{"formula": "Cu2CdSiTe2S2", "sg": "Fmm2", "case": "In on Cd's site", "xc": "DD-RSH-CAM", "transition level above valence band (+1/0) [eV]": 0.81, "transition level below conduction band (+1/0) [eV]": 0.50, "transition level above valence band (0/-1) [eV]": 0.92, "transition level below conduction band (0/-1) [eV]": 0.39}
{"formula": "CaSr4O5", "sg": "I4/m, no. 87", "case": "O vacancy, Wyckoff site 2b, x = 0, y = 0, z = 0.5", "xc": "r²SCAN with HSE06 band edges", "remark": "further charges may be stable", "unpaired electrons (charge +2)": 0.00, "unpaired electrons (charge +1)": 1, "unpaired electrons (charge 0)": 0.00}
{"formula": "moganite (SiO2)", "case": "interstitial O", "xc": "r²SCAN with HSE06 band edges", "unpaired electrons (charge +1)": 1, "unpaired electrons (charge 0)": 0.00, "unpaired electrons (charge -1)": 1, "unpaired electrons (charge -2)": 0.00}
{"formula": "cubic In2ZnS4", "sg": "Fd-3m, no. 227", "case": "Ni substituting for Zn", "xc": "r²SCAN with HSE06 band edges", "unpaired electrons (charge +3)": 1, "unpaired electrons (charge +1)": 3, "unpaired electrons (charge 0)": 2, "unpaired electrons (charge -1)": 1}
{"formula": "Y4N3", "sg": "R-3m, no. 166", "xc": "r²SCAN+rVV10", "calculated layer band gap [eV]": 0.00}
{"formula": "4H-SiC", "sg": "P63mc, no. 186", "case": "Sn substituting for C, Wyck. 2b, frac. coords. 1/3 2/3 0.44", "xc": "HSE06 hybrid DFT", "emission width at 300 K (electron capture at charge +1) [eV]": 0.44}
{"formula": "HgBa", "sg": "Pm-3m, no. 221", "case": "(100) surface, Ba-terminated, with Hg beneath and, on the other side, Hg-terminated, with Ba beneath", "xc": "r2SCAN meta-GGA", "mean surface energy [J/m²]": 0.62, "mean tensile surface stress averaged over directions [N/m]": -0.1}
{"formula": "TaTe5", "sg": "Cmcm, no. 63", "case": "(001) surface, Te-terminated, with Te and TaTe beneath", "xc": "r²SCAN+rVV10", "work function [eV]": 4.77}